amorphous InGaZnO4 with 6.9 OH per nm², C atom (in C5H8InO3; bonded to O and 2 C; one of 2 alike) of the adsorbed product of the step O-In(acac)2* + H2O → O-In(OH)(acac)* + Hacac (earlier: In(acac)3 binds at O-H and loses acac as Hacac), coverage 0.86 per nm² by PBEsol ΔSCF on r²SCAN+rVV10 geometries (remark: not checked against measurements; one small patch, and a learned potential made the glass; the surface is metastable, as it has a lower form; the product may have lower forms) => core-level C 1s binding-energy shift (relative to C bonded to O and 2 C in gaseous In(acac)3) -0.56 eV